Simulation summary

With PBEsol, we obtain for the (11-20) surface of BaFeTeO6 [P312] (5.1 Å film) a maximum local spin moment of 2.662 Bohr magnetons.